- bare wurtzite ZnO(10-10) surface, C atom (in C3H7O; bonded to H, O and 2 C) of the adsorbed product of the step Ti(OiPr)4 → Ti(OiPr)3* + OiPr*, surface coverage 0.75 nm⁻²: HSE06 ΔSCF on r²SCAN+rVV10 geometries (remark: its lab check passed, but had no case like this; the product may have lower forms) core-level C 1s binding energy (from the vacuum level of the adsorbate-free surface, calibrated to one measured line) 290.92 eV
- amorphous HfO2 with 6.7 OH per nm², C atom (in C6H19AlN3; bonded to 3 H and N; one of 6 alike) of reacted Al(NMe2)3 (turned into C6H19AlN3 (with H from the slab, on Hf and O)), coverage 0.84 per nm²: r²SCAN ΔSCF on r²SCAN+rVV10 geometries (remark: its lab check passed, but had no case like this; one small patch, and a learned potential made the glass; other products may be lower) core-level C 1s binding energy (from the vacuum level of the adsorbate-free surface, calibrated to one measured line) 290.92 eV
- hydroxylated α-Al2O3(0001) (15.3 bridging OH/nm²), C atom (in C10H14IrO4; bonded to 3 H and C; C-C 1.52 Å; one of 2 alike) of the adsorbed product of the step O-H* + Ir(acac)3 → O-Ir(acac)2* + Hacac, surface coverage 0.73 nm⁻²: HSE06 ΔSCF on r²SCAN+rVV10 geometries (remark: its lab check passed, but had no case like this; the product may have lower forms) core-level C 1s binding energy (from the vacuum level of the adsorbate-free surface, calibrated to one measured line) 289.13 eV
- hydroxylated β-Ga2O3(010) surface with 5.8 terminal and 5.8 bridging OH groups per nm², C atom (in CH3O; bonded to 3 H and O) of the adsorbed product of the step OH* + MeOH → OMe* + H2O, surface coverage 0.73 nm⁻²: r²SCAN ΔSCF on r²SCAN+rVV10 geometries (remark: its lab check passed, but had no case like this; the product may have lower forms) core-level C 1s binding energy (from the vacuum level of the adsorbate-free surface, calibrated to one measured line) 290.92 eV
- Si(100)-(2×1), with one NH2 and one H on each dimer, and every NH2 on the same side of the row, C atom (in CO2; bonded to 2 O, and to Si of the surface) of reacted CO2 (inserted into a surface Si-Si bond), coverage 0.85 per nm²: r²SCAN ΔSCF on r²SCAN+rVV10 geometries (remark: other products may be lower; less sure, as electrons probably drifted into a level that the hole pulls down) core-level C 1s binding energy (from the vacuum level of the adsorbate-free surface, calibrated to one measured line) 291.55 eV
- bare, unpassivated (001) surface of the C54 polymorph of TiSi2, C atom (bonded to 2 H, N and C; one of 4 alike) of intact adsorbed Hf(NEtMe)4, surface coverage 0.64 nm⁻²: r²SCAN ΔSCF on r²SCAN+rVV10 geometries (remark: its lab check passed, but had no case like this; the thin slab distorts; the surface is metastable, as it has a lower form; the hole is probably overscreened in this small cell; a charge-transfer final state, so the main line may lie higher) core-level C 1s binding energy (from the Fermi level, calibrated to one measured line) 286.64 eV
- hydroxylated monoclinic ZrO2(-111) surface (4.5 bridging OH/nm²), C atom (in C12H29N3Ta; bonded to N and 3 C) of the adsorbed product of the step O-H* + Ta(NtBu)(NEt2)3 → O-Ta(NtBu)(NEt2)2* + HNEt2, surface coverage 0.75 nm⁻²: HSE06 ΔSCF on r²SCAN+rVV10 geometries (remark: its lab check passed, but had no case like this; the product may have lower forms) core-level C 1s binding energy (from the vacuum level of the adsorbate-free surface, calibrated to one measured line) 290.37 eV
- Ge(100)-(2×1), with one OH and one H on each dimer, and every OH on the same side of the row, C atom (in C2H6Ga; bonded to 3 H and Ga; one of 2 alike) of the adsorbed product of the step O-H* + GaMe3 → O-GaMe2* + CH4, coverage 0.78 per nm²: r²SCAN ΔSCF on r²SCAN+rVV10 geometries (remark: its lab check passed, but had no case like this; the product may have lower forms) core-level C 1s binding energy (from the vacuum level of the adsorbate-free surface, calibrated to one measured line) 288.32 eV
- clean (110) surface of tungsten, C atom (bonded to 3 H and C; one of 3 alike) of intact adsorbed GaEt3, surface coverage 0.88 nm⁻²: PBEsol ΔSCF on r²SCAN+rVV10 geometries (remark: its lab check passed, but had no case like this; at best metastable, as a reacted form is lower) core-level C 1s binding energy (from the Fermi level, calibrated to one measured line) 284.51 eV
- bare Ta(110), C atom (in CO; bonded to O, and to 3 Ta of the surface) of the adsorbed product of the step W(CO)5* → W(CO)4* + CO* (earlier: W(CO)6 dissociates at its bond to CO), coverage 0.81 per nm²: PBEsol ΔSCF on r²SCAN+rVV10 geometries (remark: its lab check passed, but had no case like this; the product may have lower forms) core-level C 1s binding energy (from the Fermi level, calibrated to one measured line) 284.10 eV
- amorphous SiO2 surface at a coverage of 4.1 F atoms per nm², C atom (bonded to 2 H and 2 C; C-C 1.52 Å) of intact adsorbed BuPO3H2, surface coverage 0.69 nm⁻²: r²SCAN ΔSCF on r²SCAN+rVV10 geometries (remark: its lab check passed, but had no case like this; one small patch, and a learned potential made the glass; the surface is metastable, as it has a lower form) core-level C 1s binding energy (from the vacuum level of the adsorbate-free surface, calibrated to one measured line) 291.03 eV
- bare Cu(111), C atom (bonded to O and 3 C; one of 4 alike) of intact adsorbed Hf(OtBu)4, coverage 0.67 per nm²: PBEsol ΔSCF on r²SCAN+rVV10 geometries (remark: its lab check passed, but had no case like this; a charge-transfer final state, so the main line may lie higher) core-level C 1s binding energy (from the Fermi level, calibrated to one measured line) 286.72 eV
- Mo(110), with half a layer of O in threefold hollows (2×1), C atom (in C6H14N; bonded to H, N and 2 C; C-N 1.50 Å, C-C 1.53 Å) of the adsorbed product of the step SiH3(NiPr2) → SiH3* + NiPr2*, coverage 0.89 per nm²: PBEsol ΔSCF on r²SCAN+rVV10 geometries (remark: its lab check passed, but had no case like this; the product may have lower forms) core-level C 1s binding energy (from the Fermi level, calibrated to one measured line) 285.14 eV
- bare Ru(0001), C atom (bonded to 3 H and Si; one of 2 alike) of intact adsorbed SiMe2Cl2, coverage 0.99 per nm²: PBEsol ΔSCF on r²SCAN+rVV10 geometries (remark: its lab check passed, but had no case like this; at best metastable, as a reacted form is lower; the hole is probably overscreened in this small cell) core-level C 1s binding energy (from the Fermi level, calibrated to one measured line) 284.64 eV
- amorphous InGaZnO4 with 6.9 OH groups/nm², C atom (bonded to H, 2 C and Pt) of intact adsorbed Pt(MeCp)Me3, surface coverage 0.86 nm⁻²: PBEsol ΔSCF on r²SCAN+rVV10 geometries (remark: its lab check passed, but had no case like this; one small patch, and a learned potential made the glass; the surface is metastable, as it has a lower form; partly dissociated, with a bond stretched by over 18%; a bond of the surface opens) core-level C 1s binding energy (from the vacuum level of the adsorbate-free surface, calibrated to one measured line) 288.72 eV
- amorphous Si3N4 with 4.3 F and 4.3 NH per nm², C atom (bonded to 3 H and N; one of 8 alike) of intact adsorbed Hf(NMe2)4, coverage 0.86 per nm²: PBEsol ΔSCF on r²SCAN+rVV10 geometries (remark: its lab check passed, but had no case like this; one small patch, and a learned potential made the glass; the surface is metastable, as it has a lower form) core-level C 1s binding energy (from the vacuum level of the adsorbate-free surface, calibrated to one measured line) 290.78 eV
- clean (0001) surface of hexagonal La2O3, C atom (in C4F3; bonded to 2 C, and to La of the surface) of reacted hexafluorobutadiene (split into 3 × F (on La) and C4F3 (on La and O)), surface coverage 0.83 nm⁻²: HSE06 ΔSCF on r²SCAN+rVV10 geometries (remark: its lab check passed, but had no case like this; other products may be lower; a little less sure, as it converged slowly) core-level C 1s binding energy (from the vacuum level of the adsorbate-free surface, calibrated to one measured line) 289.31 eV
- clean (111) surface of iridium, C atom (in C2H6Al; bonded to 3 H and Al, and to Ir of the surface) of the adsorbed product of the step AlHMe2 → AlMe2* + H*, surface coverage 0.98 nm⁻²: PBEsol ΔSCF on r²SCAN+rVV10 geometries (remark: its lab check passed, but had no case like this; the product may have lower forms) core-level C 1s binding energy (from the Fermi level, calibrated to one measured line) 283.69 eV
- AlN(10-10), with one NH2 on each top Al and one H on each top N, C atom (in C5H7O2, which has no bond to the surface; bonded to H and 2 C) of reacted acetylacetone (enol) (split into C5H7O2 (with no bond to the surface) and H (on N)), coverage 1.08 per nm²: PBEsol ΔSCF on r²SCAN+rVV10 geometries (remark: its lab check passed, but had no case like this; other products may be lower) core-level C 1s binding energy (from the vacuum level of the adsorbate-free surface, calibrated to one measured line) 288.10 eV
- amorphous Si2N2O terminated with 1.7 NH2, 3.4 OH and 3.4 NH per nm², C atom (bonded to 3 H and C; one of 2 alike) of intact adsorbed acetone, surface coverage 0.85 nm⁻²: r²SCAN ΔSCF on r²SCAN+rVV10 geometries (remark: its lab check passed, but had no case like this; one small patch, and a learned potential made the glass; the surface is metastable, as it has a lower form) core-level C 1s binding energy (from the vacuum level of the adsorbate-free surface, calibrated to one measured line) 289.93 eV
- bare anatase TiO2(101), C atom (bonded to H and 2 C; one of 5 alike) of intact adsorbed aniline, coverage 0.86 per nm²: PBEsol ΔSCF on r²SCAN+rVV10 geometries core-level C 1s binding energy (from the vacuum level of the adsorbate-free surface, calibrated to one measured line) 290.04 eV
- clean (10-10) surface of GaN, C atom (in CH3; bonded to 3 H, and to Ga of the surface) of reacted SiHMe3 (split into C2H7Si (on N) and CH3 (on Ga)), surface coverage 1.01 nm⁻²: HSE06 ΔSCF on r²SCAN+rVV10 geometries (remark: its lab check passed, but had no case like this; other products may be lower) core-level C 1s binding energy (from the vacuum level of the adsorbate-free surface, calibrated to one measured line) 288.50 eV
- clean diamond(100)-(2×1) surface with symmetric dimers, surface C atom (bonded to 3 C, and to C of the adsorbate; 0.2 Å above the adsorbate-free surface's top heavy atom; one of 2 alike) beside reacted AlMe2Cl (split into CH2AlCl (on C), CH3 (on C) and H (on C)), surface coverage 0.99 nm⁻²: PBEsol ΔSCF on r²SCAN+rVV10 geometries (remark: its lab check passed, but had no case like this; other products may be lower) core-level C 1s binding energy (from the vacuum level of the adsorbate-free surface, calibrated to one measured line) 290.73 eV, core-level C 1s binding-energy shift (relative to the substrate's own line) -0.33 eV
- distorted form of the adsorbate-free c-TaN(100) surface, C atom (bonded to H, O and 2 C) of intact adsorbed AlMe2(OiPr), surface coverage 0.65 nm⁻²: r²SCAN ΔSCF on r²SCAN+rVV10 geometries (remark: its lab check passed, but had no case like this; the thin slab distorts; the surface is metastable, as it has a lower form; the slab is probably too thin, so it may be 0.4 eV off; the hole is probably overscreened in this small cell) core-level C 1s binding energy (from the Fermi level, calibrated to one measured line) 287.44 eV
- bare Rh(111), C atom (in CO; bonded to O, and to Rh of the surface) of reacted Cr(CO)6 (split into C4CrO4 (on Rh) and 2 × CO (on Rh)), coverage 1.01 per nm²: RPBE ΔSCF on r²SCAN+rVV10 geometries (remark: its lab check passed, but had no case like this; other products may be lower) core-level C 1s binding energy (from the Fermi level, calibrated to one measured line) 285.81 eV
- amorphous Ta2O5 with 4.7 OH groups/nm², C atom (in C9H24N3Zr; bonded to 2 H, N and C; one of 3 alike) of the adsorbed product of the step O-H* + Zr(NEtMe)4 → O-Zr(NEtMe)3* + HNEtMe, surface coverage 0.79 nm⁻²: HSE06 ΔSCF on r²SCAN+rVV10 geometries (remark: its lab check passed, but had no case like this; one small patch, and a learned potential made the glass; the surface is metastable, as it has a lower form; the product may have lower forms) core-level C 1s binding energy (from the vacuum level of the adsorbate-free surface, calibrated to one measured line) 290.11 eV
- clean (111) surface of platinum, C atom (in C6H14NSi; bonded to H, N and 2 C; one of 2 alike) of reacted SiH3(NiPr2) (split into C6H14NSi (on Pt) and 3 × H (on Pt)), surface coverage 0.94 nm⁻²: r²SCAN ΔSCF on r²SCAN+rVV10 geometries (remark: its lab check passed, but had no case like this; other products may be lower; a charge-transfer final state, so the main line may lie higher) core-level C 1s binding energy (from the Fermi level, calibrated to one measured line) 285.63 eV
- pristine (010) facet of Pnma NiSi (smallest lattice constant b), C atom (in C2H6Pt; bonded to 3 H and Pt) of reacted Pt(MeCp)Me3 (split into C2H6Pt (on Ni and Si), C6H7 (on Ni and Si) and CH3 (on Si)), surface coverage 0.89 nm⁻²: r²SCAN ΔSCF on r²SCAN+rVV10 geometries (remark: its lab check passed, but had no case like this; the thin slab distorts; the surface is metastable, as it has a lower form; other products may be lower) core-level C 1s binding energy (from the Fermi level, calibrated to one measured line) 283.42 eV